Simulation summary

r²SCAN run on CsCo2S2 (space group I4/mmm), (101) surface, 7.1 Å film finished: IP = 3.97 eV
r2SCAN+rVV10 run on tetragonal thallium monosulfide (100) surface (space group I4/mcm), 7.7 Å film finished: IP = 6.06 eV
r²SCAN run on ScBiS2, film, in (010) orientation,, about 7 Å thick ({11-20} on the underlying hexagonal axes), with La for the outermost Sc (remark: doubtful: the cells may differ in a second way, such as a distortion that only some of them made, so their differences needn't come from the stated change) finished: IP = 2.92 eV
LDA run on scandium bromide (ScBr3) (space group R-3), two-dimensional structure, 4 layers finished: IP = 7.49 eV
PBEsol run on Ba2HfO4 (001) surface (space group I4/mmm), 6.7 Å film finished: IP = 3.76 eV
r2SCAN+rVV10 run on Zr3S2Se4, neutral Zr vacancy defect (Vac(Zr)) (next to 4 S and 2 Se) in a sheet, 27-atom cell (remark: doubtful) finished: IP = 6.44 eV
HSE12+SOC run on SnGe2 (space group I-4m2), (100) surface, 6.3 Å film, hydrogen-capped (remark: doubtful: this k-mesh is coarse for a metal) finished: IP = 4.93 eV
r²SCAN run on ScSb3Se4Te2 (space group Cm), two-dimensional structure, 1 layer (remark: doubtful) finished: IP = 5.81 eV